Simulation summary

Compound, Space group, System, lab value, Method, Remark, Formation energy [eV]
Y2LuScO6, R3, "neutral antisite scandium on the yttrium sublattice (site 1 of 2), 30-atom cell, chemical potentials of the pure elements", -, GGA-PBEsol, -, 0.31
LiB2C4, Cmmm, "neutral antisite carbon on the boron sublattice, 28-atom cell, chemical potentials of the pure elements", -, GGA-PBE, -, -1.43
hcp Li, P63/mmc, "neutral Li vacancy, 48-atom cell, from the pure elements", Li (Im-3m): vacancy formation energy = 0.48 eV (high end of differing experimental values), optB88-vdW, doubtful: it includes the strain energy of another functional's geometry, 0.56
HfSe2, P-3m1, "neutral hafnium vacancy, Hf-rich chemical potentials, 27 atoms per supercell, biaxial ε∥ = -1.5% in (0001)", -, optB88-vdW, doubtful: it includes the strain energy of another functional's geometry, 6.21
Hf3ZrS8, C2/m, "neutral hafnium vacancy (site 2 of 2), 24-atom cell, chemical potentials of the pure elements", -, GGA-PBE, doubtful: it includes the strain energy of another functional's geometry, 9.01
SnSi7C6Ge2, Pm, "neutral carbon vacancy (site 5 of 6), 32-atom cell, chemical potentials of the pure elements", -, GGA-PBEsol, -, 1.93
TaW3N4, C2, "neutral nitrogen vacancy (next to 1 Ta and 5 W), 24-atom cell, chemical potentials of the pure elements", -, PET-MAD-S 1.6 (machine-learned potential), -, 0.87
TaNbN2, Cm, "neutral tantalum vacancy (site 1 of 2), 24-atom cell, chemical potentials of the pure elements", -, r2SCAN meta-GGA, -, 3.44
VTa2NbC4, Pmm2, "neutral vanadium vacancy, 32-atom cell, chemical potentials of the pure elements", -, r2SCAN meta-GGA, -, 3.84
Cu3Al4, C2/m, "neutral antisite aluminum on the copper sublattice (next to 7 Al and 5 Cu), 35-site supercell, μ_Al at the Al-rich limit", -, MACE-MPA-0 (machine-learned potential), -, 0.36
TaSi3C2Ge2, Pm, "neutral Cu interstitial, 32-atom cell, from the pure elements", -, GGA-PBE, -, 0.11
In6AlAs7, I-4m2, "neutral arsenic self-interstitial, 28-atom cell, chemical potentials of the pure elements", -, GGA-PBE, doubtful: it includes the strain energy of another functional's geometry, 2.95